{"compound": "CuNb₂Sb₃", "space_group": "No. 115", "system": "ε_[001] = +1.5%, uniaxial", "method": "TM", "volume [Å³/atom]": 19.4}
{"compound": "V₂Co", "space_group": "No. 69", "method": "r2SCAN+rVV10", "volume [Å³/atom]": 11.9}